Fe2Si (P-3m1), Sn substituting for Si, 1 in 12 by SevenNet-0 (machine-learned potential) → substitution energy 2.14 eV
chalcopyrite ZnSiAs2 (I-42d), Ge substituting for Zn, 1 in 10 by DFT-r2SCAN → substitution energy 2.49 eV
orthorhombic AgSbS (Pnma, No. 62), sulfur-site oxygen (OS), site fraction 1/8 by DFT-HSE06 → substitution energy -0.23 eV
orthorhombic LaLu2TaO7 (Cmcm, No. 63), tantalum-site tungsten (WTa), site fraction 1/4 by r2SCAN+D3(BJ) → substitution energy 3.58 eV
Heusler Co2MnGa, cobalt-site bismuth (BiCo), site fraction 1/16 by DFT-PBEsol → substitution energy 4.00 eV
trigonal ordered Hf0.5Ti1.5Al (P-3m1, No. 164), hafnium-site tantalum (TaHf), site fraction 1/6 by r2SCAN+SOC (remark: doubtful: it includes the strain energy of another functional's geometry) → substitution energy 0.13 eV
monoclinic Zr3CoSi3 (C2/m, No. 12), zirconium-site hafnium (HfZr) (7-fold site), site fraction 1/18 by MACE-MPA-0 (machine-learned potential) → substitution energy 0.23 eV
trigonal W3MoS5Te3 (P3m1, No. 156), tellurium-site antimony (SbTe) (site 1 of 3), site fraction 1/9 by rVV10 → substitution energy 0.66 eV
monoclinic Ru2NiAgAl6 (C2, No. 5), aluminum-site silicon (SiAl) (site 4 of 6), site fraction 1/18 by DFT-HSE06 (remark: doubtful: it includes the strain energy of another functional's geometry) → substitution energy 1.23 eV
LiCdPSe4 (I-4), Mg substituting for Li, 1 in 5 by DFT-r2SCAN → substitution energy 1.06 eV
tetragonal NbRh2Pt (P4/mmm, No. 123), niobium-site tantalum (TaNb), site fraction 1/8 by DFT-PBEsol → substitution energy -0.29 eV
rhombohedral SiTe (R-3m, No. 166), silicon-site aluminum (AlSi), site fraction 1/14 by r2SCAN+rVV10 → substitution energy -0.76 eV
tetragonal V4AgTe8 (I-4m2, No. 119), tellurium-site sulfur (S_Te) (4-fold site), site fraction 1/16 by DFT-HSE06 (remark: doubtful: the cell isn't fully relaxed) → substitution energy -0.51 eV
Sr3Fe2GaO9 (P-3m1), Ni substituting for Fe, 1 in 6 by DFT-HSE06 (remark: doubtful: it includes the strain energy of another functional's geometry) → substitution energy 2.47 eV
tetragonal Sr2HFCl2 (P-4m2, No. 115), chlorine-site iodine (ICl), site fraction 1/16 by DFT (LDA) (remark: doubtful: it includes the strain energy of another functional's geometry) → substitution energy 1.51 eV
tetragonal PtPdSn4 (P4/mmm, No. 123), platinum-site copper (CuPt), site fraction 1/4 by PET-OMat-S (machine-learned potential) → substitution energy 1.49 eV
trigonal YSb4Te7 (P-3m1, No. 164), antimony-site niobium (NbSb) (6-fold site), site fraction 1/12 by DFT-PBEsol (remark: doubtful: it includes the strain energy of another functional's geometry) → substitution energy 0.65 eV
orthorhombic TaVO5 (Pnma, No. 62), tantalum-site germanium (Ge_Ta), site fraction 1/4 by DFT-PBEsol → substitution energy 6.75 eV
trigonal ordered Sr0.75Ca0.25Al2 (P3m1, No. 156), strontium-site lanthanum (LaSr) (next to 12 Al and 4 Sr), site fraction 1/9 by r2SCAN+rVV10 (remark: doubtful: it includes the strain energy of another functional's geometry) → substitution energy -0.74 eV
delafossite AgAlO2 (R-3m, No. 166), aluminum-site arsenic (AsAl), site fraction 1/16 by DFT-HSE06 → substitution energy 7.11 eV
MgB7 (Imma, orthorhombic), zinc atom occupying a boron lattice site (site 1 of 5), 1 in 28 by BEEF-vdW → substitution energy 3.96 eV
tetragonal CaPd4Sn2 (I4/mcm, No. 140), palladium-site lithium (LiPd), site fraction 1/16 by DFT-HSE06 → substitution energy 0.27 eV
double perovskite Ba2YSbO6, yttrium-site titanium (TiY), site fraction 1/4 by DFT-HSE06 → substitution energy 2.13 eV
hexagonal WSi2, tungsten-site copper (CuW), site fraction 1/9 by DFT-HSE06 → substitution energy 3.03 eV